DFT results

HSE06 predicts that an aluminum substitutional on gallium (Al_{Ga}) in Ga4SnSb2Te in I-42m (1 in 16) has a computed widest band gap in the vicinity of the Fermi level of 0.742 eV and a computed energy separation between the highest filled and lowest empty states of 0.742 eV.
MACE-MPA-0+D3(BJ) (machine-learned potential) predicts that Ru substituting for Ir in Cs3IrO4 in I4/mmm (1 in 4) has an energy of substitution of -0.14 eV.
HSE06 predicts that the (11-20) face of HfTaCN in R-3m (4.8 Å film) has a computed electronic band gap of 0.00 eV.
PBEsol predicts that the (11-20) face of BaSrPBr in R3m (6.8 Å film) has a computed electronic band gap of 0.66 eV.
r2SCAN predicts that a tin substitutional on gallium (Sn_{Ga}) (site 2 of 3) in Ga2AlSb3 in Pmm2 (1 in 8) has a unit cell dimension a of 4.376 Å, a b lattice parameter of 13.27 Å, a unit-cell parameter c of 6.189 Å, a mean distance between the dopant and its 4 nearest neighbours of 2.850 Å and a volumetric strain based on volume per atom of 3.140 %.
PBEsol gives the (100) face of BaAl2Sn2 in I4/mmm (9.3 Å film) (remark: doubtful) an average DOS within approximately ±0.2 eV of the Fermi level of 0.481 states/eV per atom.
HSE06 predicts that Li substituting for Au in TiAu4 in C2/m (1 in 24) (remark: doubtful: the average over energy may be far from the value at the Fermi level itself, and can even change the other way) has an average DOS within approximately ±0.4 eV of the Fermi level of 0.422 states/eV per atom.
PBEsol predicts that the (010) surface of Sc2Te3 in P21/m (6.1 Å film) has an E_vac − E_VBM of 5.11 eV.
PBEsol predicts that an antimony substitutional on tin (Sb_{Sn}) (site 3 of 3) in Mg6Sn5Bi in C2/m (1 in 10) has an average DOS within approximately ±0.4 eV of the Fermi level of 0.429 states/eV per atom.
PET-OMat-S+D3(BJ) (machine-learned potential) gives Hf2Pt2S3Se5 in Cm a bulk modulus B of 41 GPa.
r2SCAN+rVV10 gives Mo3RuCo2Si3 in P3m1 an average DOS within approximately ±0.4 eV of the Fermi level of 0.521 states/eV per atom.
rev-vdW-DF2 gives the (100) face of RhPtGe2 in Pmn21 (9.1 Å film) an average DOS within approximately ±0.2 eV of the Fermi level of 0.488 states/eV per atom.
PET-MAD-S 1.6 (machine-learned potential) gives the (100) face of Mg4RhCu in I422 (12.6 Å film) a surface energy σ of 1.37 J/m^2.
r2SCAN gives a neutral vacant tantalum site (Va_{Ta}) in TaW2Mo in Immm (36-atom cell, from the pure elements) an E_f of 4.85 eV.
PBEsol gives the (11-20) face of RuAgCu2 in P3m1 (6.6 Å film) a surface energy σ of 1.71 J/m^2.
BEEF-vdW predicts that the (010) surface of Mn2TiS4 in C2/m (8.2 Å film) has a work function of 5.21 eV.
HSE06 predicts that the (110) surface of Zr2TiAu in P4/mmm (8.8 Å film) has a work function of 3.92 eV.
SevenNet-l3i5 (machine-learned potential) gives CaNbB4 in P6/mmm a frequency of the lowest Γ-point optical mode (negative values denote imaginary frequencies) of 178.6 cm^-1.
optB88-vdW predicts that Ca2HfPt4Ga3 in P-4m2 has an average DOS within approximately ±0.4 eV of the Fermi level of 0.514 states/eV per atom.
HSE06 gives YScN2 in Pmmm (remark: doubtful) a CBM effective mass of 0.24 m_e.
HSE06 predicts that the (100) face of LaRuAsO in P4/nmm (8.2 Å film) has a work function of 3.60 eV.
HSE06 predicts that TiP4 in Cmmm has a bulk modulus B of 113 GPa.
HISS predicts that a (001)-oriented film of WCr (about 12 Å thick, with Mo for the outermost W) has a computed electronic band gap of 0.00 eV.
LDA predicts that the (001) surface of CaLa2Zn in Immm (12.3 Å film) has an average DOS within approximately ±0.2 eV of the Fermi level of 1.408 states/eV per atom.
PBEsol predicts that a neutral lithium interstitial (Li_{i}) in Ag2CuInS4 in I-4 (32-atom cell, from the pure elements) has an E_f of -1.96 eV.
HSE06 predicts that a neutral vacant yttrium site (Va_{Y}) in Y2AgGa9 in P4/mmm (24-atom cell) has an average DOS within approximately ±0.4 eV of the Fermi level of 0.311 states/eV per atom.
r2SCAN+D4 gives Cd2SeTe in P4/nmm a computed electronic band gap of 0.00 eV.
HSE12 predicts that the (001) face of AuSbS2 in P-1 (11.9 Å film) (remark: doubtful: it includes the strain energy of another functional's geometry) has a surface energy σ of 0.15 J/m^2.
r2SCAN gives a neutral vacant silicon site (Va_{Si}) (site 2 of 4) in Si2CGe in Pmc21 (32-atom cell) a largest displacement of a host atom of 0.488 Å.
LDA predicts that SrAg2GeS4 in I222 (remark: doubtful: the gap is so narrow that the bands may be inverted) has a hole conductivity effective mass (directional harmonic mean) of 0.416 m_e.
vdW-DF3-opt2 gives HfAgZn in P-6m2 an average DOS within approximately ±0.2 eV of the Fermi level of 0.556 states/eV per atom and a Fermi velocity averaged over the Fermi surface of 5.027 10⁵ m/s.
SCAN+rVV10 predicts that the (001) face of alpha-cristobalite SiO2 (10.6 Å film) has an electron affinity of 4.13 eV. In experiments on SiO2 (amorphous), the electron affinity is 0.9 eV (300 K, approximate).